r²SCAN predicts that SrPd8Zn4 in I4/mmm has an enthalpy of formation of -0.51 eV per atom. r²SCAN gives Li2EuPb in Fm-3m an enthalpy of formation of -0.51 eV per atom. r2SCAN+rVV10 predicts that La7AsBr12 in R-3 has an enthalpy of formation of -2.04 eV per atom. r²SCAN predicts that Nb4ZnGaC2 in P-6m2 has an enthalpy of formation of -0.52 eV per atom. r2SCAN+U predicts that Li4NiSbO6 in C2 has an enthalpy of formation of -1.91 eV per atom. r²SCAN predicts that Rh2Bi3 in R-3c has an enthalpy of formation of -0.14 eV per atom. r2SCAN+rVV10 predicts that MnPd2O6 in P-31m has an enthalpy of formation of -0.96 eV per atom. r2SCAN+rVV10 gives C24H28B2CaN16O2 in P-1 an enthalpy of formation of -0.23 eV per atom. r²SCAN gives Ca6MgCu2 in Immm an enthalpy of formation of -0.05 eV per atom. r2SCAN+rVV10 gives Na2Ca2US6 in C2/m an enthalpy of formation of -1.78 eV per atom. r²SCAN gives WCoIr2 in Amm2 an enthalpy of formation of -0.24 eV per atom. r2SCAN+rVV10 predicts that CsPrGeI6 in P312 has an enthalpy of formation of -1.19 eV per atom. r²SCAN gives BaPd2Al9 in P6/mmm an enthalpy of formation of -0.40 eV per atom. r²SCAN gives Ba4AgP in P4/mmm an enthalpy of formation of -0.55 eV per atom. r²SCAN predicts that Y5ZnIn4 in P4/mmm has an enthalpy of formation of -0.57 eV per atom. r2SCAN+rVV10 gives K2Ca2US6 in C2/m an enthalpy of formation of -1.83 eV per atom. r2SCAN+U gives Ba5SrLa2Fe4O15 in Cc an enthalpy of formation of -2.75 eV per atom. r²SCAN predicts that CaAg(SeO4)2 in C2/m has an enthalpy of formation of -1.12 eV per atom. r²SCAN predicts that Ca2Ag3AlGe4 in P-4m2 has an enthalpy of formation of -0.30 eV per atom. r2SCAN+rVV10 gives Tl3Bi2AsTe6 in C2/m an enthalpy of formation of -0.26 eV per atom. r²SCAN predicts that lithium hexachloroiridate(IV) in Pnnm has an enthalpy of formation of -1.27 eV per atom. r²SCAN predicts that ZrPdAs in Pmmn has an enthalpy of formation of -0.99 eV per atom. r²SCAN predicts that SrTaS3 in Pnma has an enthalpy of formation of -1.64 eV per atom. r²SCAN predicts that Rh4PdPt4 in I4/mmm has an enthalpy of formation of -0.01 eV per atom. r2SCAN+rVV10 predicts that C14H16S4 in P-1 has an enthalpy of formation of 0.01 eV per atom. r2SCAN+rVV10 predicts that SnBS3 in P21/c has an enthalpy of formation of -0.40 eV per atom. r2SCAN+rVV10 gives CsIn2PuI6 in P1 an enthalpy of formation of -1.09 eV per atom. r²SCAN gives NbFe in R-3m an enthalpy of formation of -0.03 eV per atom. r2SCAN+U predicts that Ag3CuF6 in P21/c has an enthalpy of formation of -1.44 eV per atom. r2SCAN+rVV10 gives CsYBe2Cl8 in R-3 an enthalpy of formation of -2.16 eV per atom. r²SCAN gives SrNbSbO6 in P-31c an enthalpy of formation of -2.55 eV per atom. r2SCAN+rVV10 predicts that C7H5FN2S in P21/c has an enthalpy of formation of -0.15 eV per atom.